Relaxed structures from a DFT study of these cases:
- O on C's site with added H near the interface of SiO2 on 4H-SiC(11-20)
- O on C's site near the interface of SiO2 on 4H-SiC(11-20)

They can include metastable forms and reference structures, such as a clean host or a free molecule. Learned potentials proposed many of the starting structures, and made any amorphous part.

A periodic cell (C79H5O58Si106, net moment 1 μB), relaxed in HSE06:
248
Lattice="10.6618 0 0 0 10.0772 0 0.455 0.5969 26.1351" pbc="T T T"
C 8.117 2.126 0.533
Si 2.82 0.164 0.618
C 2.844 2.086 0.586
C 4.571 7.088 0.645
C 6.434 9.534 0.633
Si 8.136 0.225 0.728
Si 4.59 5.198 0.713
C 10.072 7.233 0.741
Si 6.365 7.634 0.666
C 1.098 9.524 0.745
Si 1.043 2.649 0.776
Si 6.347 2.743 0.773
C 0.958 4.544 0.782
C 6.357 4.612 0.823
Si 9.945 5.365 0.788
Si 1.195 7.682 0.889
Si 9.044 2.743 2.136
Si 0.152 0.185 2.22
Si 5.474 0.161 2.168
Si 3.721 2.68 2.18
C 3.71 4.565 2.236
C 7.299 7.123 2.218
Si 3.746 7.726 2.237
Si 9.075 7.786 2.232
C 3.699 9.63 2.186
C 9.043 9.672 2.231
C 5.484 2.05 2.258
C 0.143 2.07 2.267
C 9.053 4.634 2.268
Si 1.939 5.176 2.286
Si 7.276 5.24 2.308
C 2.012 7.046 2.368
Si 2.83 0.183 3.735
C 2.822 2.075 3.733
C 8.161 2.105 3.716
C 6.389 9.632 3.721
Si 8.158 0.212 3.755
Si 1.042 2.696 3.791
Si 6.38 2.699 3.776
C 1.048 4.578 3.815
C 6.38 4.588 3.809
Si 4.609 5.216 3.771
Si 9.943 5.23 3.8
C 4.646 7.115 3.758
C 9.95 7.13 3.775
Si 1.069 7.736 3.818
Si 6.412 7.749 3.756
C 1.059 9.625 3.755
Si 0.169 0.187 5.298
Si 5.5 0.186 5.271
C 0.161 2.077 5.321
C 5.496 2.079 5.306
Si 3.718 2.702 5.279
Si 9.051 2.712 5.283
C 3.723 4.592 5.307
C 9.054 4.599 5.323
Si 1.95 5.222 5.331
Si 7.279 5.227 5.325
C 1.963 7.117 5.34
C 7.295 7.122 5.293
Si 3.738 7.743 5.288
Si 9.064 7.753 5.304
C 3.726 9.632 5.27
C 9.052 9.643 5.288
Si 2.839 0.191 6.808
Si 8.17 0.194 6.823
C 2.832 2.084 6.817
C 8.164 2.088 6.825
Si 6.387 2.709 6.84
Si 4.619 5.227 6.839
Si 9.952 5.231 6.849
C 4.633 7.12 6.814
C 9.962 7.126 6.835
Si 6.406 7.749 6.821
C 1.063 9.637 6.835
C 6.395 9.637 6.81
Si 1.056 2.707 6.853
C 1.063 4.596 6.864
C 6.393 4.597 6.854
Si 1.074 7.749 6.861
Si 5.506 0.195 8.346
C 7.309 7.127 8.35
Si 3.744 7.748 8.338
C 3.733 9.636 8.332
Si 0.176 0.195 8.375
C 0.168 2.089 8.396
C 5.499 2.089 8.375
Si 3.721 2.712 8.356
Si 9.056 2.714 8.369
C 3.73 4.599 8.377
C 9.064 4.603 8.379
Si 1.957 5.23 8.396
Si 7.291 5.233 8.378
C 1.972 7.126 8.393
Si 9.084 7.753 8.367
C 9.064 9.641 8.356
C 2.825 2.083 9.875
C 8.164 2.092 9.905
Si 1.057 2.718 9.939
Si 6.388 2.718 9.913
C 1.071 4.609 9.938
C 6.401 4.606 9.915
Si 4.626 5.226 9.913
Si 9.96 5.233 9.909
C 4.649 7.122 9.852
C 9.994 7.128 9.899
Si 1.107 7.756 9.938
Si 6.425 7.756 9.87
C 1.071 9.644 9.912
C 6.401 9.644 9.878
Si 2.838 10.278 9.857
Si 8.178 10.275 9.888
Si 3.792 7.791 11.348
C 5.491 2.1 11.45
Si 3.712 2.698 11.41
Si 9.048 2.721 11.443
C 3.729 4.57 11.434
C 9.066 4.607 11.439
Si 7.285 5.24 11.447
C 7.347 7.136 11.393
Si 9.12 7.762 11.421
C 9.081 9.649 11.41
C 3.726 9.657 11.369
Si 5.503 10.297 11.403
C 10.82 2.105 11.501
Si 1.983 5.238 11.478
C 2.039 7.137 11.501
Si 10.846 10.28 11.457
O 4.868 7.339 12.578
C 2.777 2.049 12.888
Si 6.462 7.826 12.859
C 6.422 9.688 12.914
Si 2.81 10.263 12.915
Si 8.174 10.271 12.93
C 8.131 2.084 12.97
Si 6.363 2.725 13.008
C 1.121 4.645 13.038
C 6.378 4.613 12.995
Si 9.986 5.251 12.95
C 10.01 7.133 12.96
C 1.056 9.636 13.003
Si 1.062 2.745 13.056
Si 4.532 5.005 13.074
Si 1.142 7.763 13.062
H 4.288 8.8 13.493
C 3.908 9.532 14.205
Si 9.017 2.75 14.426
C 7.263 7.185 14.423
Si 9.04 7.721 14.442
C 9.041 9.573 14.418
C 5.414 2.064 14.544
Si 3.594 2.514 14.453
C 9.042 4.634 14.452
Si 7.28 5.323 14.464
Si 10.757 10.22 14.517
Si 5.556 10.267 14.493
C 10.766 2.05 14.594
Si 2.032 5.336 14.604
C 3.693 4.389 14.663
C 2.012 7.224 14.67
Si 3.512 8.176 15.309
H 8.534 9.947 15.314
H 2.933 1.842 15.599
O 4.834 7.32 15.725
O 0.95 5.026 15.788
O 6.409 5.048 15.823
O 9.725 6.949 15.773
O 6.267 9.502 15.768
O 8.495 2.35 15.947
O 5.56 2.683 15.852
Si 10.021 5.321 15.883
Si 6.364 7.86 15.922
O 0.56 9.477 15.9
O 0.369 2.44 15.986
Si 5.006 4.244 16
Si 1.338 8.099 16.267
O 2.822 8.68 16.68
Si 9.717 2.823 16.931
O 9.601 4.445 17.19
O 4.349 4.565 17.425
O 7.023 7.52 17.369
O 0.927 7.281 17.606
O 9.731 2.108 18.346
Si 7.033 8.103 18.897
Si 4.41 4.297 19.008
O 5.572 8.79 19.026
O 8.362 9.029 19.044
Si 1.357 7.704 19.116
O 3.931 2.807 19.32
O 2.938 8.002 19.264
O 0.395 8.964 19.433
O 5.944 4.453 19.462
O 3.64 10.404 19.561
O 3.471 5.33 19.793
Si 4.154 8.917 19.789
Si 9.264 2.199 19.888
O 7.717 2.608 19.985
O 1.124 6.475 20.147
O 7.183 7.083 20.134
Si 9.609 9.301 20.059
Si 3.248 1.697 20.245
O 1.656 1.938 20.294
O 9.508 0.753 20.515
Si 6.801 3.752 20.636
O 10.139 3.224 20.769
Si 2.326 5.671 20.884
O 7.687 4.883 21.347
Si 0.945 2.92 21.358
O 9.558 8.471 21.424
O 4.406 8.599 21.355
O 1.729 4.317 21.497
Si 7.137 6.373 21.586
O 5.811 3.181 21.748
O 3.71 1.722 21.79
O 5.612 6.388 22.127
O 2.987 6.515 22.097
Si 4.342 7.354 22.38
Si 4.973 2.178 22.665
O 0.975 2.238 22.836
O 8.049 6.998 22.765
Si 8.912 8.355 22.881
O 5.865 0.907 23.036
O 7.922 9.563 23.23
O 4.394 7.911 23.891
Si 7.157 0.684 23.973
O 8.056 2.034 23.953
O 4.516 2.91 24.017
O 10.104 8.284 23.98
O 10.044 3.759 24.07
Si 0.855 3.11 24.191
O 2.216 4.003 24.362
O 7.609 4.568 24.457
Si 8.646 3.304 24.765
Si 3.644 3.669 25.124
Si 3.972 8.36 25.372
Si 10.313 8.989 25.414
O 6.472 10.517 25.441
O 4.332 5.093 25.535
Si 7.794 5.801 25.52
O 7.477 7.422 25.481
O 0.983 9.957 25.537
O 3.88 9.994 25.479
O 9.168 10.127 25.546
O 0.764 2.451 25.668
H 6.025 2.918 25.741
O 9.402 5.655 25.69
O 2.49 7.749 25.708
H 1.937 5.536 26.044

A periodic cell (C79H5O58Si106, charge -1), relaxed in HSE06:
248
Lattice="10.6618 0 0 0 10.0772 0 0.455 0.5969 26.1351" pbc="T T T"
C 8.117 2.124 0.534
Si 2.819 0.161 0.62
C 2.843 2.083 0.587
C 4.57 7.086 0.643
C 6.434 9.532 0.636
Si 8.137 0.222 0.732
Si 4.59 5.196 0.716
C 10.071 7.231 0.741
Si 6.364 7.632 0.67
C 1.096 9.522 0.744
Si 1.042 2.647 0.779
Si 6.347 2.741 0.777
C 0.958 4.542 0.783
C 6.357 4.611 0.825
Si 9.944 5.363 0.792
Si 1.195 7.68 0.891
Si 9.043 2.741 2.142
Si 0.153 0.183 2.223
Si 5.474 0.159 2.172
Si 3.72 2.678 2.184
C 3.71 4.563 2.236
C 7.3 7.121 2.219
Si 3.746 7.724 2.239
Si 9.075 7.784 2.236
C 3.699 9.628 2.184
C 9.043 9.671 2.232
C 5.483 2.048 2.259
C 0.142 2.068 2.267
C 9.053 4.632 2.27
Si 1.938 5.174 2.289
Si 7.276 5.238 2.313
C 2.012 7.044 2.367
Si 2.831 0.181 3.737
C 2.821 2.074 3.732
C 8.161 2.103 3.717
C 6.389 9.631 3.721
Si 8.159 0.21 3.76
Si 1.041 2.694 3.795
Si 6.38 2.697 3.781
C 1.048 4.576 3.815
C 6.38 4.587 3.81
Si 4.609 5.214 3.776
Si 9.943 5.228 3.805
C 4.647 7.113 3.756
C 9.951 7.129 3.775
Si 1.07 7.734 3.821
Si 6.413 7.747 3.76
C 1.06 9.623 3.754
Si 0.17 0.185 5.303
Si 5.501 0.184 5.277
C 0.161 2.075 5.321
C 5.496 2.077 5.307
Si 3.718 2.701 5.284
Si 9.051 2.71 5.289
C 3.723 4.591 5.306
C 9.054 4.598 5.324
Si 1.95 5.22 5.336
Si 7.279 5.225 5.331
C 1.964 7.116 5.338
C 7.296 7.12 5.293
Si 3.74 7.741 5.292
Si 9.065 7.751 5.309
C 3.727 9.63 5.266
C 9.052 9.642 5.288
Si 2.841 0.188 6.81
Si 8.171 0.192 6.831
C 2.833 2.083 6.815
C 8.164 2.087 6.826
Si 6.387 2.707 6.848
Si 4.619 5.226 6.847
C 4.635 7.119 6.811
C 9.964 7.125 6.834
Si 6.408 7.748 6.827
C 1.065 9.636 6.832
C 6.397 9.636 6.808
Si 1.056 2.705 6.859
C 1.063 4.595 6.863
C 6.393 4.596 6.855
Si 9.952 5.23 6.856
Si 1.076 7.747 6.866
C 7.312 7.126 8.349
Si 3.748 7.745 8.344
C 3.736 9.634 8.323
Si 0.179 0.192 8.382
Si 5.508 0.192 8.354
C 0.167 2.088 8.394
C 5.5 2.087 8.376
Si 3.721 2.711 8.361
Si 9.056 2.713 8.377
C 3.731 4.598 8.377
C 9.063 4.602 8.38
Si 1.958 5.229 8.402
Si 7.289 5.233 8.387
C 1.975 7.124 8.388
Si 9.088 7.752 8.375
C 9.067 9.64 8.356
C 4.648 7.118 9.849
C 2.822 2.081 9.866
C 8.164 2.091 9.906
Si 1.057 2.717 9.946
Si 6.388 2.717 9.925
C 1.067 4.608 9.937
C 6.4 4.606 9.916
Si 4.623 5.223 9.928
Si 9.958 5.236 9.918
C 10.004 7.129 9.897
Si 1.119 7.754 9.946
Si 6.426 7.754 9.879
C 1.075 9.642 9.906
C 6.407 9.643 9.876
Si 2.841 10.278 9.857
Si 8.182 10.273 9.898
C 3.734 9.671 11.344
Si 3.702 2.67 11.416
Si 9.052 2.723 11.448
C 3.724 4.535 11.427
C 9.057 4.608 11.442
C 7.365 7.142 11.389
Si 3.813 7.824 11.362
Si 9.129 7.764 11.424
C 9.091 9.654 11.413
Si 5.508 10.291 11.415
C 5.492 2.098 11.452
C 10.822 2.102 11.501
Si 1.99 5.232 11.482
Si 7.269 5.253 11.459
C 2.055 7.134 11.496
Si 10.86 10.274 11.466
O 4.938 7.443 12.509
C 2.78 2.022 12.888
Si 6.481 7.866 12.857
C 6.446 9.708 12.914
Si 2.856 10.215 12.947
Si 8.183 10.283 12.943
C 8.13 2.102 12.97
Si 6.35 2.725 13.023
C 1.126 4.636 13.037
C 6.322 4.644 13.001
Si 9.991 5.248 12.953
C 10.014 7.127 12.956
C 1.069 9.622 12.994
Si 1.082 2.733 13.058
Si 4.438 4.987 13.11
Si 1.149 7.753 13.064
H 3.663 6.21 13.347
C 3.843 9.649 14.29
Si 9.024 2.749 14.426
C 9.035 4.631 14.448
C 7.277 7.184 14.412
Si 9.047 7.72 14.442
C 9.066 9.575 14.424
C 5.421 2.043 14.548
Si 3.577 2.41 14.498
Si 7.264 5.325 14.463
Si 5.494 10.23 14.479
Si 10.795 10.204 14.522
C 10.774 2.042 14.595
Si 2.048 5.315 14.612
C 3.678 4.285 14.69
C 1.999 7.208 14.665
Si 3.544 8.202 15.211
H 8.552 9.944 15.318
H 2.886 1.847 15.669
O 4.842 7.285 15.651
O 6.267 9.486 15.749
O 0.942 5.016 15.785
O 6.402 5.024 15.819
O 9.708 6.942 15.779
O 8.498 2.348 15.947
O 5.588 2.645 15.867
Si 10.016 5.322 15.876
Si 6.349 7.853 15.891
O 0.611 9.467 15.907
O 0.372 2.434 15.991
Si 5.005 4.195 15.99
Si 1.397 8.08 16.256
O 2.891 8.565 16.681
Si 9.72 2.826 16.923
O 9.599 4.444 17.19
O 4.365 4.54 17.427
O 6.992 7.508 17.359
O 0.92 7.285 17.602
O 9.73 2.115 18.346
Si 7.023 8.095 18.874
Si 4.413 4.29 19.001
O 5.573 8.799 19.04
O 8.36 9.015 19.034
Si 1.352 7.7 19.102
O 3.955 2.797 19.338
O 2.933 7.988 19.289
O 0.397 8.964 19.441
O 5.937 4.466 19.485
O 3.62 10.396 19.568
O 3.455 5.31 19.788
Si 4.149 8.913 19.786
Si 9.258 2.197 19.881
O 7.712 2.609 19.992
Si 9.604 9.296 20.046
O 1.112 6.473 20.142
O 7.178 7.08 20.125
Si 3.249 1.694 20.247
O 1.659 1.951 20.295
O 9.494 0.747 20.506
Si 6.799 3.754 20.644
O 10.13 3.215 20.777
Si 2.316 5.672 20.873
Si 0.939 2.926 21.358
O 7.687 4.885 21.356
O 9.551 8.475 21.421
O 4.405 8.604 21.358
O 1.712 4.328 21.508
Si 7.133 6.376 21.576
O 3.709 1.716 21.796
O 5.818 3.178 21.763
O 5.609 6.389 22.125
O 2.984 6.514 22.088
Si 4.337 7.354 22.372
Si 4.971 2.175 22.668
O 0.975 2.239 22.837
O 8.041 7.003 22.762
Si 8.908 8.356 22.875
O 5.862 0.903 23.043
O 7.922 9.565 23.234
O 4.387 7.905 23.889
Si 7.155 0.684 23.977
O 8.054 2.034 23.956
O 4.512 2.905 24.022
O 10.099 8.283 23.979
O 10.044 3.757 24.073
Si 0.855 3.11 24.191
O 2.216 4.004 24.364
O 7.61 4.567 24.46
Si 8.646 3.302 24.769
Si 3.643 3.666 25.127
Si 3.97 8.356 25.37
Si 10.311 8.986 25.414
O 6.472 10.516 25.445
O 4.332 5.09 25.536
Si 7.794 5.8 25.523
O 7.476 7.42 25.482
O 0.981 9.954 25.535
O 3.878 9.991 25.477
O 9.167 10.126 25.547
O 0.766 2.45 25.667
H 6.027 2.919 25.742
O 9.402 5.654 25.692
O 2.487 7.747 25.708
H 1.936 5.534 26.045

A periodic cell (C79H5O58Si106, charge +3), relaxed in HSE06:
248
Lattice="10.6618 0 0 0 10.0772 0 0.455 0.5969 26.1351" pbc="T T T"
C 8.108 2.124 0.531
Si 2.811 0.176 0.617
C 2.835 2.091 0.584
C 6.421 9.531 0.624
Si 8.124 0.227 0.722
Si 4.577 5.2 0.709
C 4.555 7.089 0.652
Si 6.349 7.631 0.665
C 1.084 9.529 0.747
Si 1.032 2.65 0.764
Si 6.335 2.741 0.762
C 0.945 4.545 0.782
C 6.343 4.609 0.82
Si 9.929 5.361 0.783
C 10.056 7.231 0.751
Si 1.177 7.672 0.898
Si 9.027 2.741 2.126
Si 0.133 0.186 2.231
Si 5.46 0.164 2.16
Si 3.707 2.683 2.174
C 3.697 4.567 2.239
C 7.28 7.12 2.228
Si 3.731 7.726 2.239
Si 9.053 7.782 2.236
C 3.682 9.629 2.196
C 9.026 9.669 2.236
C 5.471 2.05 2.258
C 0.131 2.068 2.265
C 9.038 4.631 2.27
Si 1.921 5.174 2.282
Si 7.258 5.237 2.301
C 1.997 7.047 2.382
Si 2.815 0.185 3.739
C 2.807 2.075 3.738
C 8.147 2.102 3.719
C 6.369 9.63 3.726
Si 8.14 0.212 3.756
Si 1.025 2.696 3.785
Si 6.363 2.699 3.768
C 1.031 4.577 3.819
C 6.363 4.586 3.812
Si 4.591 5.215 3.768
Si 9.923 5.227 3.796
C 4.625 7.114 3.774
C 9.93 7.128 3.786
Si 1.049 7.734 3.823
Si 6.392 7.746 3.758
C 1.042 9.623 3.765
Si 0.149 0.188 5.3
Si 5.481 0.187 5.273
C 0.143 2.076 5.325
C 5.479 2.076 5.31
Si 3.701 2.702 5.274
Si 9.032 2.712 5.276
C 3.704 4.591 5.313
C 9.034 4.597 5.328
Si 1.931 5.221 5.326
Si 7.26 5.226 5.319
C 7.27 7.121 5.311
Si 3.716 7.741 5.296
Si 9.04 7.75 5.307
C 3.707 9.629 5.292
C 9.031 9.64 5.3
C 1.94 7.115 5.354
Si 2.813 0.192 6.816
Si 8.148 0.195 6.827
C 2.812 2.082 6.828
C 8.145 2.086 6.831
Si 1.036 2.708 6.845
Si 6.369 2.708 6.828
Si 4.599 5.224 6.833
Si 9.931 5.23 6.842
C 4.606 7.119 6.844
Si 6.379 7.748 6.828
C 1.04 9.635 6.848
C 6.372 9.635 6.828
C 1.042 4.595 6.868
C 6.372 4.596 6.859
C 9.934 7.125 6.853
Si 1.046 7.747 6.859
Si 3.702 2.708 8.348
Si 0.15 0.196 8.371
Si 5.482 0.197 8.352
C 0.147 2.088 8.401
C 5.477 2.087 8.375
Si 9.036 2.713 8.36
C 3.708 4.596 8.384
C 9.042 4.601 8.385
Si 1.934 5.229 8.384
Si 7.271 5.232 8.366
C 1.94 7.125 8.408
C 7.274 7.127 8.38
Si 3.709 7.748 8.354
Si 9.051 7.753 8.371
C 3.709 9.635 8.373
C 9.038 9.64 8.377
C 2.81 2.085 9.9
C 8.14 2.091 9.911
Si 1.03 2.715 9.93
Si 6.37 2.712 9.888
C 1.052 4.603 9.938
C 6.379 4.603 9.917
Si 4.609 5.229 9.889
Si 9.938 5.231 9.898
C 4.615 7.122 9.905
C 9.945 7.127 9.926
Si 1.058 7.756 9.927
Si 6.387 7.763 9.887
C 1.037 9.645 9.928
C 6.373 9.645 9.908
Si 2.805 10.27 9.883
Si 8.15 10.277 9.894
C 5.462 2.096 11.442
Si 3.69 2.717 11.407
Si 9.026 2.715 11.433
C 9.048 4.606 11.442
Si 7.288 5.253 11.408
C 7.272 7.148 11.448
Si 3.71 7.741 11.376
Si 9.063 7.764 11.439
C 3.729 9.603 11.449
C 9.029 9.647 11.443
Si 5.481 10.286 11.421
C 10.792 2.107 11.501
C 3.722 4.623 11.459
Si 1.935 5.231 11.464
C 1.972 7.126 11.508
Si 10.802 10.29 11.451
O 4.754 7.018 12.756
C 2.756 2.077 12.898
Si 6.366 2.754 12.93
Si 9.968 5.249 12.943
Si 2.756 10.271 12.942
C 8.099 2.071 12.979
Si 1.018 2.746 13.049
C 1.094 4.642 13.036
C 6.382 4.639 12.975
Si 4.61 5.199 12.972
C 9.947 7.133 12.981
Si 1.049 7.78 13.025
Si 6.405 7.77 12.957
C 1.01 9.649 12.989
C 6.341 9.642 12.991
Si 8.151 10.249 12.979
C 3.879 9.689 14.248
H 2.996 7.538 14.277
Si 3.595 2.697 14.379
Si 9.007 2.715 14.442
Si 7.369 5.282 14.378
Si 5.511 0.404 14.469
C 5.406 2.248 14.461
C 9.062 4.597 14.465
C 7.275 7.139 14.466
Si 9.046 7.719 14.503
C 9.023 9.571 14.488
Si 10.756 10.227 14.525
C 10.757 2.046 14.59
C 3.744 4.625 14.555
Si 1.978 5.38 14.572
C 1.986 7.247 14.575
H 8.53 9.939 15.398
H 3.005 2.218 15.654
O 5.71 2.939 15.68
O 0.968 5.045 15.792
O 9.688 6.913 15.812
O 0.717 9.51 15.843
O 6.39 5.285 15.872
Si 10.035 5.307 15.917
Si 4.354 8.884 15.871
O 8.493 2.326 15.957
O 0.366 2.45 15.969
Si 4.944 4.367 15.982
O 4.893 7.361 16.002
O 5.722 9.805 15.978
Si 6.465 7.001 16.12
Si 1.658 8.234 16.181
O 3.027 9.023 16.708
Si 9.722 2.792 16.954
O 9.601 4.419 17.197
O 4.352 4.603 17.42
O 7.163 7.265 17.511
O 1.24 7.353 17.459
O 9.743 2.057 18.343
O 5.612 8.697 18.932
Si 4.468 4.276 19.027
Si 7.081 8.021 18.99
Si 1.454 7.684 19.051
O 8.393 8.957 19.051
O 3.907 2.811 19.276
O 3.009 8.045 19.257
O 6.03 4.364 19.383
O 0.398 8.86 19.356
O 3.814 10.412 19.575
O 3.613 5.361 19.817
Si 4.251 8.901 19.81
Si 9.31 2.137 19.909
O 7.765 2.54 20.023
O 1.217 6.403 20.004
Si 9.655 9.225 20.062
Si 3.296 1.678 20.243
O 1.695 1.858 20.282
O 7.16 7.073 20.262
O 9.58 0.682 20.497
Si 6.845 3.705 20.632
O 10.197 3.181 20.743
Si 2.389 5.649 20.847
Si 1.004 2.879 21.335
O 4.541 8.535 21.346
O 1.809 4.273 21.416
O 7.707 4.843 21.358
O 9.59 8.399 21.426
O 5.797 3.177 21.706
Si 7.145 6.31 21.692
O 3.721 1.729 21.792
O 2.986 6.535 22.061
O 5.621 6.308 22.235
Si 4.366 7.316 22.401
Si 4.988 2.18 22.665
O 1.005 2.239 22.826
O 8.084 6.955 22.832
Si 8.935 8.327 22.889
O 5.883 0.908 23.021
O 7.941 9.543 23.209
O 4.369 7.916 23.894
Si 7.172 0.665 23.958
O 8.067 2.017 23.951
O 4.53 2.919 24.014
O 10.129 8.282 23.985
O 10.043 3.753 24.057
Si 0.856 3.11 24.178
O 2.214 4.007 24.356
O 7.598 4.556 24.456
Si 8.646 3.297 24.751
Si 3.643 3.674 25.111
Si 3.956 8.363 25.375
Si 10.303 8.98 25.42
O 6.475 10.495 25.426
O 4.319 5.098 25.535
Si 7.783 5.797 25.509
O 7.467 7.421 25.489
O 3.869 9.998 25.488
O 9.164 10.123 25.548
O 0.975 9.962 25.563
O 0.76 2.45 25.659
H 6.011 2.9 25.738
O 9.391 5.65 25.686
O 2.473 7.755 25.719
H 1.923 5.536 26.043

A periodic cell (C80H4O57Si106), relaxed in r2SCAN:
247
Lattice="10.6618 0 0 0 10.0772 0 0.455 0.5969 26.1351" pbc="T T T"
C 8.107 2.143 0.509
Si 2.811 0.19 0.607
C 2.827 2.111 0.576
C 4.557 7.11 0.638
C 6.425 9.55 0.621
Si 8.126 0.244 0.708
Si 4.577 5.218 0.696
C 10.057 7.256 0.735
Si 6.35 7.655 0.657
C 1.093 9.549 0.746
Si 1.024 2.67 0.762
Si 6.335 2.759 0.752
C 0.942 4.566 0.764
C 6.345 4.631 0.797
Si 9.929 5.387 0.767
Si 1.181 7.705 0.88
Si 9.028 2.766 2.122
Si 0.135 0.21 2.213
Si 5.457 0.187 2.155
C 5.469 2.075 2.243
Si 3.705 2.706 2.172
C 3.694 4.59 2.223
C 7.278 7.143 2.213
Si 3.728 7.749 2.234
Si 9.054 7.808 2.225
C 3.684 9.653 2.178
C 9.025 9.695 2.218
C 0.126 2.094 2.254
C 9.035 4.658 2.251
Si 1.921 5.2 2.274
Si 7.256 5.26 2.292
C 1.992 7.07 2.361
Si 2.811 0.208 3.729
Si 8.138 0.235 3.745
C 2.803 2.101 3.727
C 8.142 2.128 3.705
C 1.039 9.65 3.749
C 6.368 9.656 3.712
Si 1.022 2.722 3.783
Si 6.36 2.723 3.766
C 1.027 4.603 3.805
C 6.358 4.612 3.798
Si 4.587 5.24 3.768
Si 9.92 5.253 3.791
C 4.621 7.139 3.761
C 9.925 7.154 3.772
Si 1.046 7.76 3.812
Si 6.389 7.772 3.754
Si 0.146 0.212 5.293
Si 5.477 0.21 5.267
C 0.14 2.103 5.314
C 5.474 2.103 5.298
Si 3.696 2.729 5.279
Si 9.028 2.737 5.277
C 3.698 4.619 5.307
C 9.029 4.623 5.316
Si 1.923 5.248 5.328
Si 7.253 5.252 5.321
C 1.933 7.143 5.337
C 7.264 7.147 5.299
Si 3.71 7.768 5.296
Si 9.035 7.777 5.304
C 3.702 9.657 5.268
C 9.027 9.668 5.283
Si 2.814 0.216 6.808
Si 8.144 0.218 6.823
C 2.809 2.112 6.821
C 8.139 2.113 6.821
Si 6.362 2.734 6.834
Si 4.589 5.256 6.848
Si 9.921 5.256 6.849
C 4.595 7.15 6.834
C 9.925 7.152 6.841
Si 6.37 7.774 6.833
C 1.037 9.663 6.831
C 6.369 9.662 6.81
Si 1.03 2.734 6.851
C 1.034 4.622 6.862
C 6.363 4.623 6.853
Si 1.041 7.774 6.86
Si 5.479 0.218 8.347
C 3.704 9.669 8.336
Si 0.148 0.22 8.374
C 5.472 2.114 8.369
C 10.804 2.115 8.394
Si 3.695 2.746 8.364
Si 9.029 2.737 8.369
C 3.701 4.631 8.392
C 9.03 4.626 8.38
Si 1.923 5.259 8.4
Si 7.256 5.258 8.383
C 1.927 7.154 8.395
C 7.26 7.151 8.373
Si 3.702 7.777 8.37
Si 9.037 7.777 8.375
C 9.035 9.665 8.358
Si 2.81 0.244 9.86
C 2.804 2.142 9.898
C 8.137 2.112 9.907
Si 1.026 2.748 9.944
Si 6.362 2.739 9.903
C 1.036 4.632 9.942
C 6.364 4.626 9.923
Si 4.588 5.263 9.94
Si 9.923 5.261 9.913
C 4.596 7.149 9.905
C 9.925 7.154 9.91
Si 1.044 7.78 9.938
Si 6.368 7.777 9.907
C 1.045 9.674 9.904
C 6.38 9.665 9.882
Si 8.157 10.293 9.898
C 3.705 9.684 11.336
C 5.461 2.117 11.434
Si 9.025 2.739 11.444
C 9.031 4.622 11.444
Si 7.254 5.27 11.444
Si 3.695 7.819 11.412
Si 9.047 7.775 11.45
C 9.064 9.666 11.423
Si 5.486 10.299 11.401
C 10.793 2.115 11.504
Si 3.686 2.734 11.455
C 3.713 4.667 11.518
Si 1.932 5.272 11.488
C 1.93 7.16 11.476
C 7.257 7.156 11.45
Si 10.832 10.289 11.458
C 2.767 1.982 12.927
C 6.475 9.703 12.916
Si 2.828 10.096 12.932
C 8.099 2.111 12.977
Si 6.322 2.748 12.966
C 1.097 4.628 13.047
C 6.324 4.662 13.01
Si 9.974 5.254 12.954
C 9.919 7.13 12.972
C 4.567 7.51 13.036
Si 6.392 7.843 12.975
C 1.023 9.627 12.995
Si 8.196 10.287 12.958
Si 1.041 2.724 13.066
Si 4.518 5.39 13.119
Si 1.063 7.743 13.08
C 4.011 8.938 13.948
Si 5.454 10.241 14.338
C 5.33 2.085 14.438
Si 3.559 2.643 14.41
Si 9.003 2.726 14.436
Si 7.37 5.288 14.371
C 9.066 4.598 14.473
C 7.282 7.144 14.509
Si 9.049 7.705 14.526
C 9.04 9.566 14.477
Si 10.775 10.205 14.53
C 10.741 2.026 14.595
C 3.701 4.552 14.629
Si 1.939 5.402 14.632
C 1.802 7.178 14.62
H 8.533 9.953 15.372
H 2.956 2.115 15.66
O 5.639 2.776 15.716
Si 4.253 8.628 15.734
O 8.452 2.328 15.949
O 0.956 4.92 15.859
O 6.42 5.182 15.884
Si 10.039 5.293 15.937
O 9.647 6.889 15.869
O 0.712 9.519 15.875
O 5.57 9.662 15.889
O 0.335 2.38 16.022
Si 4.953 4.265 15.974
Si 6.469 6.918 16.146
Si 1.623 8.171 16.106
O 4.884 7.185 16.174
O 3.004 8.946 16.656
Si 9.677 2.772 16.95
O 9.562 4.395 17.22
O 4.418 4.518 17.45
O 1.218 7.331 17.461
O 7.195 7.164 17.551
O 9.648 2.028 18.352
Si 4.529 4.233 19.035
Si 1.514 7.659 19.009
Si 7.144 7.967 18.98
O 5.703 8.708 18.968
O 8.476 8.888 19.044
O 3.088 7.968 19.23
O 3.978 2.77 19.339
O 6.09 4.335 19.424
O 0.505 8.863 19.413
O 3.81 10.361 19.587
O 3.676 5.316 19.847
Si 4.305 8.859 19.779
Si 9.3 2.092 19.925
O 1.267 6.386 19.996
Si 9.727 9.187 20.056
O 7.753 2.455 20.16
Si 3.313 1.632 20.251
O 1.712 1.838 20.272
O 7.205 7.045 20.29
O 9.623 0.642 20.515
O 10.204 3.156 20.732
Si 6.857 3.673 20.693
Si 2.429 5.627 20.837
Si 1.014 2.863 21.318
O 4.576 8.501 21.332
O 1.823 4.255 21.411
O 7.737 4.806 21.417
O 9.626 8.354 21.423
Si 7.176 6.284 21.714
O 3.712 1.673 21.814
O 5.759 3.203 21.753
O 3.015 6.503 22.073
O 5.651 6.282 22.265
Si 4.393 7.298 22.398
Si 4.974 2.157 22.679
O 1.006 2.227 22.818
O 8.11 6.94 22.857
Si 8.958 8.319 22.879
O 5.899 0.893 22.996
O 7.962 9.545 23.176
Si 7.19 0.663 23.938
O 8.07 2.031 23.915
O 4.388 7.926 23.883
O 4.513 2.878 24.035
O 10.044 3.768 24.025
O 10.146 8.291 23.979
Si 0.857 3.119 24.16
O 2.218 4.019 24.324
O 7.599 4.573 24.43
Si 8.646 3.31 24.732
Si 3.635 3.68 25.111
Si 3.963 8.382 25.363
Si 10.312 9.01 25.409
O 6.471 10.504 25.397
O 4.324 5.111 25.509
Si 7.783 5.821 25.488
O 7.466 7.449 25.467
O 0.976 9.987 25.519
O 3.872 10.021 25.462
O 9.153 10.143 25.519
O 0.753 2.474 25.645
H 6.018 2.917 25.725
O 9.394 5.678 25.659
O 2.477 7.772 25.695
H 1.923 5.555 26.026
